DFT results

With MACE-MPA-0 (machine-learned potential), we obtain for PtNiGeSi [#26] an enthalpy of formation of -0.45 eV/atom. Calculations on Au2ZnGeS4 [#121] with PBE (remark: doubtful: it includes the strain energy of another functional's geometry) yield an enthalpy of formation of -0.20 eV/atom. With revPBE, we obtain for Pt2Ge [#194] (remark: doubtful: it includes the strain energy of another functional's geometry) an enthalpy of formation of -0.16 eV/atom. Calculations on TiPdGe [#189] with PET-OMAD-S (machine-learned potential) yield an enthalpy of formation of -0.76 eV/atom. With PBE, we obtain for SrPd2PAs [#99] an enthalpy of formation of -0.78 eV/atom. Calculations on ErCrB4 [#55] with PBE yield an enthalpy of formation of -0.69 eV/atom. Calculations on RuCuAl4 [#65] with LAK (remark: doubtful: it includes the strain energy of another functional's geometry) yield an enthalpy of formation of -0.40 eV/atom. Calculations on Cu2CdSiO4 [#164] with MACE-MPA-0 (machine-learned potential) yield an enthalpy of formation of -1.04 eV/atom. Calculations on HfTa2WC4 [#160] with PBEsol yield an enthalpy of formation of -0.59 eV/atom. With LDA, we obtain for a sheet of Cu3GeSe4 an enthalpy of formation of 0.20 eV/atom. Calculations on HfZr2VN4 [Pmm2] (spins ferromagnetic) with PBEsol (remark: doubtful: it includes the strain energy of another functional's geometry) yield an enthalpy of formation of -1.68 eV/atom. With PBE, we obtain for L12 HfIr3 an enthalpy of formation of -0.76 eV/atom. With LDA, we obtain for Mg3Cd4HgTe8 [Pm] an enthalpy of formation of -0.50 eV/atom. Calculations on Sr4Ga2PN [#38] with r2SCAN yield an enthalpy of formation of -0.59 eV/atom. Calculations on akimotoite (MgSiO3) [#148] with PBEsol yield an enthalpy of formation of -2.87 eV/atom. In the lab, it shows a formation enthalpy of -1486.6 kJ/mol (ilmenite, 298.15 K). Calculations on Pt4Ga7Al [Amm2] with LDA (remark: doubtful: it includes the strain energy of another functional's geometry) yield an enthalpy of formation of -0.63 eV/atom. Calculations on Al4TeSe2S [#160] with LDA (remark: doubtful: it includes the strain energy of another functional's geometry) yield an enthalpy of formation of -0.62 eV/atom. With MS2, we obtain for PtAu2CoSi4 [#6] (remark: doubtful: it includes the strain energy of another functional's geometry) an enthalpy of formation of -0.11 eV/atom. Calculations on Ce2BaSnO6 [#146] with PBE (remark: doubtful: it includes the strain energy of another functional's geometry) yield an enthalpy of formation of -2.78 eV/atom. With PBE, we obtain for V2STe2 [P3m1] an enthalpy of formation of -0.41 eV/atom. Calculations on InAl2PAs2 [#44] with PBE yield an enthalpy of formation of -0.43 eV/atom. With PET-OMAD-S (machine-learned potential), we obtain for AlNbC2 [#186] an enthalpy of formation of 0.12 eV/atom. With PBEsol, we obtain for ZrTiN2 [#123] (remark: doubtful: it includes the strain energy of another functional's geometry) an enthalpy of formation of -1.88 eV/atom. Calculations on Sb4Al2P3As3 [#156] with PBEsol (remark: doubtful: it includes the strain energy of another functional's geometry) yield an enthalpy of formation of 0.08 eV/atom. With WC, we obtain for Cs2PbHgBr6 [#123] (remark: doubtful: it includes the strain energy of another functional's geometry) an enthalpy of formation of -1.26 eV/atom. With MS2, we obtain for Mg4TeSeS2 [Cm] (remark: doubtful: it includes the strain energy of another functional's geometry) an enthalpy of formation of -1.34 eV/atom. With PW91, we obtain for TaNbO5 [#107] an enthalpy of formation of -2.71 eV/atom. Calculations on SiSn [#186] with PBE (remark: doubtful: it includes the strain energy of another functional's geometry) yield an enthalpy of formation of 0.16 eV/atom. With SCAN, we obtain for Pt6GeSi2 [#174] (remark: doubtful: it includes the strain energy of another functional's geometry) an enthalpy of formation of -0.63 eV/atom. Calculations on InScO2 [#194] with MACE-MPA-0 (machine-learned potential) yield an enthalpy of formation of -2.59 eV/atom. Calculations on TiMoC [#156] with MACE-MPA-0 (machine-learned potential) yield an enthalpy of formation of -0.52 eV/atom. Calculations on Cs3KAg2Sb2 [#6] with PET-OMat-S (machine-learned potential) yield an enthalpy of formation of -0.40 eV/atom.